DFT results

With HSE06, we obtain for Cs4Au2AsP [No. 38] a CBM effective mass of 0.43 m_0. With GFN1-xTB (tight binding), we obtain for Pb5Sn2Te7 [No. 71] (remark: without LO-TO splitting) a highest Γ-point phonon frequency of 193 cm^-1. With r2SCAN, we obtain for Pt4GeTe5 [R-3m] a cell parameter a of 3.977 Å, a c lattice constant of 48.21 Å, a mass per unit volume of 11.25 g cm⁻³ and a nearest-neighbor distance averaged over all atoms of 2.777 Å. Calculations on TaSnSi4CGe5 [No. 146] with r2SCAN yield a density of states within about 0.4 eV of the Fermi energy of 0.381 states/eV per atom.